Formula, System, Theory, Remark, Result
perovskite-phase BaZrO3 with Ca occupying 1 of the Ba sites in 8 formula units, "stress-free, space group Pm, pseudocubic axes a ≤ b ≤ c", GGA-PBEsol, not checked against measurements, a-axis lattice constant 4.155 Å; cell parameter along the b axis 4.162 Å; c-axis lattice constant 4.180 Å; V/Z 72.30 Å3; mean bridging-anion bond angle between neighbouring octahedra 168.0 °; maximum deviation of the cell angles from 90° 0.1 °
α-cristobalite SiO2(101) with 4.9 single silanols per nm², "Al atom (bonded to 3 F, and to O of the surface) of intact adsorbed AlF3, coverage 0.61 per nm²", HSE06 ΔSCF on r2SCAN+rVV10 geometries, not checked against measurements, aluminum 2p3/2 core-electron binding energy shift (ΔCEBE) from Al bonded to 3 F in gaseous AlF3 -2.40 eV